DFT results

According to GGA-PBEsol, GaInAs2 (No. 156) has a lowest q = 0 optical phonon frequency ν_opt (minus sign if imaginary) of 43.83 1/cm.
At the PET-MAD-S 1.6 (machine-learned potential) level, Pt2Si3 (No. 194) shows a lowest q = 0 optical phonon frequency ν_opt (minus sign if imaginary) of 24.07 1/cm.
At the LDA level, AlBNP (No. 187) shows a lowest q = 0 optical phonon frequency ν_opt (minus sign if imaginary) of 52.59 1/cm.
At the PET-OMAD-S (machine-learned potential) level, GaInSb2 (No. 156) (1.5 GPa) shows a lowest q = 0 optical phonon frequency ν_opt (minus sign if imaginary) of 30.29 1/cm.
According to SevenNet-0+D3(BJ) (machine-learned potential), In2SeS (No. 187) has a lowest q = 0 optical phonon frequency ν_opt (minus sign if imaginary) of 20.75 1/cm.
According to AM05, CoVSi (No. 216) (+1% axial strain in the [001] direction) has a lowest q = 0 optical phonon frequency ν_opt (minus sign if imaginary) of 309.1 1/cm.
At the GGA-PBE level, ZnCa4O5 (No. 139) shows a lowest q = 0 optical phonon frequency ν_opt (minus sign if imaginary) of -165.4 1/cm.
At the rev-vdW-DF2 level, ScHO2 (No. 36) (4 GPa) shows a lowest q = 0 optical phonon frequency ν_opt (minus sign if imaginary) of 171.2 1/cm.
According to PET-OMAD-S (machine-learned potential), In3P2Sb (No. 156) has a lowest q = 0 optical phonon frequency ν_opt (minus sign if imaginary) of 39.40 1/cm.
According to GGA-PBEsol, GaScN2 (No. 123) has a lowest q = 0 optical phonon frequency ν_opt (minus sign if imaginary) of 101.0 1/cm.
According to MEAM (force field), rock-salt TiC (Fm-3m) (+1% uniaxial strain along [001]) has a lowest q = 0 optical phonon frequency ν_opt (minus sign if imaginary) of 676.0 1/cm.
At the r²SCAN level, CdZn2O3 (P63mc) (+0.8% uniaxial strain along [0001]) shows a lowest q = 0 optical phonon frequency ν_opt (minus sign if imaginary) of 28.13 1/cm.
According to MACE-MPA-0 (machine-learned potential), InCuAg (No. 156) has a lowest q = 0 optical phonon frequency ν_opt (minus sign if imaginary) of 61.28 1/cm.
At the PET-OMAD-S (machine-learned potential) level, CuAl (No. 123) (+2% (110) biaxial strain) (remark: doubtful: it relaxed to a cell whose proportions differ from the given one's by over 8%) shows a lowest q = 0 optical phonon frequency ν_opt (minus sign if imaginary) of 191.2 1/cm.
At the GGA-PBEsol level, Al2AsSb (No. 123) (1 GPa) shows a lowest q = 0 optical phonon frequency ν_opt (minus sign if imaginary) of -51.34 1/cm.
At the PBEsol+D3 level, CaSe2 (I4/mmm) (+3% uniaxial strain along [001]) shows a lowest q = 0 optical phonon frequency ν_opt (minus sign if imaginary) of 25.32 1/cm.
According to BLYP, ZrSrN2 (No. 166) ((0001)-plane biaxial strain: -2.4%, cell clamped out of plane) has a lowest q = 0 optical phonon frequency ν_opt (minus sign if imaginary) of 82.79 1/cm.
At the PET-OMat-S (machine-learned potential) level, Ni5PtCo3Fe3 (No. 6) shows a lowest q = 0 optical phonon frequency ν_opt (minus sign if imaginary) of 88.95 1/cm.
At the GGA-PBEsol level, MoW2Si6 (No. 12) (-0.5% (010) biaxial strain) shows a lowest q = 0 optical phonon frequency ν_opt (minus sign if imaginary) of 130.6 1/cm.
At the GGA-PBEsol level, AlGaInN3 (No. 156) shows a lowest q = 0 optical phonon frequency ν_opt (minus sign if imaginary) of 56.62 1/cm.
At the EAM (force field) level, AgNi4Pt2Fe5 (No. 25) shows a lowest q = 0 optical phonon frequency ν_opt (minus sign if imaginary) of 76.75 1/cm.
According to GGA-PBEsol, YGdN2 (No. 187) (15 GPa) has a lowest q = 0 optical phonon frequency ν_opt (minus sign if imaginary) of -72.19 1/cm.
According to GGA-PBEsol, rock-salt scandium nitride (+2.4% (001) biaxial strain) has a lowest q = 0 optical phonon frequency ν_opt (minus sign if imaginary) of 222.0 1/cm.
According to PET-OMAD-S (machine-learned potential), ZnLaPO (No. 129) (+1% (100) biaxial strain) has a lowest q = 0 optical phonon frequency ν_opt (minus sign if imaginary) of 36.09 1/cm.